Calculated properties

Task: estimate the vdW-DF-cx result for Co₂CrSe₄ (space group #111).
Answer: DOS within ~0.2 eV of EF 0.806 states/eV per atom, spin polarization near the Fermi level 54.16 % and largest local spin magnetic moment μ_spin 0.861 Bohr magnetons

Q: What does optB88-vdW give for Ni₂Co₃Pd (space group #187) (biaxial ε∥ = -1%, (112̄0) plane)?
A: The DOS within ~0.2 eV of EF is 1.104 states/eV per atom, the spin polarization near the Fermi level is -71.61 % and the largest local spin magnetic moment μ_spin is 1.744 Bohr magnetons.

Q: What does DFT (r2SCAN) give for TaMoSe₂Te₂ (space group #156) (biaxial ε∥ = -1.6%, (0001) plane)?
A: The DOS within ~0.2 eV of EF is 0.474 states/eV per atom.

Q: What does WC+SOC give for Sr2RhGa (space group R3m)?
A: The DOS within ~0.2 eV of EF is 0.727 states/eV per atom.

Q: What does DFT (r2SCAN) give for cupric oxide (space group #216) (uniaxial strain ∥ [110]: +1.2%)?
A: The DOS within ~0.2 eV of EF is 1.156 states/eV per atom, the average vF is 2.850 10⁵ m/s, the strain energy per atom is 0.213 meV atom⁻¹ and the uniaxial stress (+ tensile, − compressive) is 0.553 GPa.

Task: estimate the AM05+SOC result for MgNiO₂ (space group #141) (+2% (001) biaxial strain, out-of-plane dimension fixed) (remark: not the ground state).
Answer: DOS within ~0.2 eV of EF 0.428 states/eV per atom, largest local spin magnetic moment μ_spin 1.319 Bohr magnetons and maximum magnitude of the site-projected orbital moment 0.148 Bohr magnetons

Q: What does DFT (r2SCAN) give for Ca₄Ni (space group #221)?
A: The DOS within ~0.2 eV of EF is 0.682 states/eV per atom.

Q: What does DFT (r2SCAN) give for ditantalum silicide (space group #129)?
A: The DOS within ~0.2 eV of EF is 0.461 states/eV per atom, the intraband plasma frequency ωp (isotropic average) is 4.797 eV, the intraband plasma frequency ωp (E ∥ ab) is 5.230 eV, the ρ × λ (directional average) is 12.86 10⁻¹⁶ Ω m² and the (ρλ)_ab is 11.34 10⁻¹⁶ Ω m².

Q: What does LAK give for Nb₆GePt (space group #200) (remark: doubtful: the average over energy may be far from the value at the Fermi level itself, and can even change the other way)?
A: The DOS within ~0.2 eV of EF is 1.470 states/eV per atom.

Q: What does DFT (r2SCAN) give for Hf4AgGa (space group I422)?
A: The DOS within ~0.2 eV of EF is 1.035 states/eV per atom, the intraband plasma frequency ωp (isotropic average) is 2.676 eV, the intraband plasma frequency ωp (E ∥ ab) is 2.116 eV, the ħω_p,c is 3.539 eV, the ρ × λ (directional average) is 18.71 10⁻¹⁶ Ω m² and the (ρλ)_ab is 23.38 10⁻¹⁶ Ω m².

Q: What does DFT (PBEsol) give for Rh₃Pt (space group #221)?
A: The DOS within ~0.2 eV of EF is 1.530 states/eV per atom, the average vF is 4.205 10⁵ m/s, the intraband plasma frequency ωp (isotropic average) is 9.395 eV, the ρ × λ (directional average) is 3.312 10⁻¹⁶ Ω m² and the energy relative to the I4/mmm phase is 3.97 meV atom⁻¹.

Task: estimate the DFT (LDA) result for Y₂LaInO (space group #123).
Answer: DOS within ~0.2 eV of EF 0.560 states/eV per atom

Task: estimate the hybrid DFT (HSE06) result for Ca₃Zn₂Ga (space group #123) (biaxial ε∥ = -1%, (100) plane).
Answer: DOS within ~0.2 eV of EF 0.494 states/eV per atom, strain energy per atom 1.018 meV atom⁻¹ and average of the two in-plane principal stresses (tension taken as positive) -0.547 GPa

Q: What does hybrid DFT (HSE06) give for W₃Rh (space group #223)?
A: The DOS within ~0.2 eV of EF is 0.747 states/eV per atom, the GH is 140.7 GPa, the aggregate Young's modulus Y (VRH) is 368.1 GPa, the elastic constant C11 is 644.6 GPa, the elastic constant C12 is 157.6 GPa and the elastic constant C44 is 95.80 GPa.

Q: What does MS2 give for AuIn (space group I41/amd)?
A: The DOS within ~0.2 eV of EF is 0.404 states/eV per atom.

Task: estimate the WC+SOC result for damiaoite (PtIn₂).
Answer: DOS within ~0.2 eV of EF 0.388 states/eV per atom and average vF 10.86 10⁵ m/s